DFT results

| crystal | symmetry | functional | volume [Å³/atom] |
|---|---|---|---|
| K₂Na₃V₅O₁₀ | No. 166 | r2SCAN | 11.0 |
| Tl₃InCl₆ | No. 147 | HSEsol | 35.6 |